Computed values

AuRhHf₄ (P4/mmm), hafnium-site titanium (13-fold site), 1 in 16 by optPBE-vdW => energy of substitution 0.23 eV
InNa₃P₂ (P2₁/c), indium-site tin (site 1 of 2), 1 in 8 by DFT-HSE06 (remark: doubtful: it includes the strain energy of another functional's geometry) => energy of substitution 1.17 eV
KAs4O6Br (P6/mmm), Sn substituting for As, 1 in 12 by DFT-r2SCAN => energy of substitution 0.42 eV
Ca3ZnN (Pm-3m), O substituting for N, 1 in 8 by DFT-PBEsol (remark: doubtful) => energy of substitution -3.63 eV
Ni₂Rh₄Ti₂B (I4/mmm), titanium-site hafnium, 1 in 8 by DFT-r2SCAN => energy of substitution -0.63 eV
MnCo2Sn (Fm-3m), Fe substituting for Co, 1 in 16 by optPBE-vdW (remark: doubtful: it includes the strain energy of another functional's geometry) => energy of substitution 0.48 eV
SrCuPtGe2 (I-4m2), Si substituting for Ge, 1 in 10 by DFT-PBEsol => energy of substitution -0.26 eV
GeAsSe, Si substituting for As in a sheet, 1 in 12 by DFT (LDA) (remark: doubtful: it includes the strain energy of another functional's geometry) => energy of substitution 0.88 eV
Ge3Si5 (P2/m), P substituting for Si (site 3 of 5), 1 in 20 by DFT-r2SCAN => energy of substitution 0.40 eV
ordered Sn₀.₂Ge₀.₂Si₀.₆ (R-3m), tin-site magnesium, 1 in 6 by r2SCAN+SOC (remark: doubtful: it includes the strain energy of another functional's geometry) => energy of substitution 1.27 eV
Zn₄Ag₅Au₂ (C2/m), zinc-site gallium (next to 7 Ag, 2 Au and 3 Zn), 1 in 12 by DFT-PBEsol => energy of substitution 0.07 eV
ordered CaSn₀.₅Ge₀.₅Se₂ (P2/m), germanium-site aluminum, 1 in 4 by DFT-HSE06 => energy of substitution 0.06 eV
In5GaP4Sb2 (Cm), Pb substituting for In (site 2 of 5), 1 in 15 by DFT (LDA) (remark: doubtful: it includes the strain energy of another functional's geometry) => energy of substitution 1.15 eV
Bi₈Se₃ (C2/m), selenium-site chlorine (6-fold site), 1 in 9 by DFT (LDA) (remark: doubtful: it includes the strain energy of another functional's geometry) => energy of substitution -0.46 eV
Sc8C3O (R-3m), W substituting for Sc (next to 3 C), 1 in 16 by DFT-r2SCAN => energy of substitution 0.84 eV
ordered Si₀.₅Ge₀.₅O₂ (Cmmm), silicon-site antimony, 1 in 4 by DFT-PBEsol (remark: doubtful) => energy of substitution 5.96 eV
TiMnF₆ (Fm-3m), fluorine-site chlorine, 1 in 24 by DFT (LDA) (remark: doubtful: it includes the strain energy of another functional's geometry) => energy of substitution 2.49 eV
ScY₃O₆ (R-3), scandium-site gallium (site 1 of 2), 1 in 4 by DFT-PBEsol => energy of substitution 4.24 eV
Mo₃Ta₂ (I4/mmm), molybdenum-site rhenium (14-fold site), 1 in 15 by MACE-MPA-0 (machine-learned potential) => energy of substitution -0.24 eV
GaIn₂As₃ (R3), gallium-site silicon (site 1 of 2), 1 in 4 by vdW-DF3-opt1 (remark: doubtful: it includes the strain energy of another functional's geometry) => energy of substitution 1.10 eV
Mo₂WTaSe₈ (P-6m2), molybdenum-site chromium, 1 in 6 by r2SCAN+rVV10 => energy of substitution 1.20 eV
4H-SnS2 (P63mc), Be substituting for Sn, 1 in 8 by DFT (LDA) (remark: doubtful: it includes the strain energy of another functional's geometry) => energy of substitution 0.43 eV
famatinite Cu3SbS4 (I-42m), Ta substituting for Cu (site 1 of 2), 1 in 12 by PET-MAD-S 1.6 (machine-learned potential) => energy of substitution -0.71 eV
Cd₂MgTe₃ (Cc), cadmium-site lead (site 2 of 2), 1 in 12 by N12 (remark: doubtful: it includes the strain energy of another functional's geometry) => energy of substitution 0.73 eV